Simulation summary

InGaZnO4 quenched into the amorphous state at 270 K ps⁻¹, O atom (bonded to 4 In; 2.48 Å from the defect) at interstitial H (charge -1; as H on metal; nearest metals In at 1.8 Å, In at 1.9 Å, In at 2.6 Å, Zn at 3.2 Å and In at 3.6 Å) by r2SCAN (remark: not checked against measurements; a learned potential made the glass; usually not the lowest form at this charge; without the cell's charged background, about 0.2 eV higher per unit of positive charge; with the core hole its sign may differ) -> initial-state O 1s binding-energy shift (relative to its element's mean in the defect-free film) -0.38 eV, initial-state O 1s binding-energy shift (relative to the same atom without the defect) -0.26 eV